Ge1 V1 Y1 [P4/nmm, no. 129] by r2SCAN+D3(BJ) -> cell volume per atom 19.1 Å3/atom
Pt1 S1 Se1 [P-3m1, no. 164] by rev-vdW-DF2 -> cell volume per atom 19.5 Å3/atom